| crystal | symmetry | method | real part of the relative permittivity at 633 nm | imaginary part of the dielectric constant at a wavelength of 633 nm |
|---|---|---|---|---|
| Rh2FeIn | P4/mmm | r2SCAN | 4.2 | 32 |